formula & space group & method & E$_{form}$ [eV/atom] \\
\hline
Be2Zn2STe3 & P-4m2 & MACE-MPA-0 (machine-learned potential) & -0.47 \\
trigonal Cs$_3$F$_2$I & No. 164 & r²SCAN & -2.48 \\
orthorhombic Sc$_3$SbTe$_2$ & No. 71 & HSE06 & -1.24 \\
trigonal Zn$_2$PtY$_3$ & No. 164 & HSE06 & -0.73 \\